First-principles data

compound, space group, theory, result
AgAl, I41/amd, PBEsol, bulk elastic modulus 103 GPa
Zn4SO3, No. 215, PBEsol, ρ 5.277 g/cm^3; mean distance to the closest neighbouring atom 2.036 Å; lattice parameter a 4.755 Å; average distance from S to its 4 nearest neighbors 2.232 Å; average distance from O to its 4 nearest neighbors 2.008 Å